Calculated properties

Crystal & Symmetry & Functional & Lattice parameter a [Å] & b [Å] & Lattice constant c [Å] & Mass per unit volume [g cm⁻³] & Mean nearest-neighbour (NN) spacing [Å] & Average bond length from Te to its 6 closest atoms [Å] \\
\hline
As$_{2}$Sc$_{3}$Te & C2/m, #12 & r²SCAN & 6.878 & 11.94 & 3.943 & 5.159 & 2.718 & 2.917 \\